Computed values

Measurements on As (γ, yellow, cubic) find a formation enthalpy of 3.5 kcal/mol, or 0.152 eV/atom (298 K). When orthorhombic arsenic (As) in Pmma is calculated with r2SCAN, the formation energy from the elements is 0.0 eV per atom.
When Tl2MnI4 in Cmmm is calculated with r²SCAN+U, the formation energy from the elements is -0.8 eV per atom.
We ran PBE on tetragonal BaI₆ in P4/mcc and found that its formation energy from the elements is -0.8 eV per atom.
When monoclinic ordered Ta₀.₅Nb₀.₅SBr in Cm is calculated with optB86b-vdW, the formation energy from the elements is -1.1 eV per atom.
We ran r²SCAN+rVV10 on SO2Cl2 in Fdd2 and found that its formation energy from the elements is -0.9 eV per atom.
We ran r²SCAN+U on triclinic Mn₂Fe₅O₁₂ in P1 and found that its formation energy from the elements is -1.6 eV per atom.
When MgRh6P4 in P-6m2 is calculated with r2SCAN, the formation energy from the elements is -0.8 eV per atom.
We ran r2SCAN on monoclinic Na₂AgF₄ in P2₁/c and found that its formation energy from the elements is -2.3 eV per atom.
When hexagonal titanium trihydride (TiH₃) in P6₃/mmc is calculated with r2SCAN, the formation energy from the elements is -0.3 eV per atom.
When hexagonal Li₃SCl in P6₃mc is calculated with r2SCAN, the formation energy from the elements is -1.7 eV per atom.
We ran r2SCAN on monoclinic Ni₂PtP₆ in P2₁/c and found that its formation energy from the elements is -0.5 eV per atom.
When hexagonal CeHg₂ in P6/mmm is calculated with PBE, the formation energy from the elements is -0.4 eV per atom.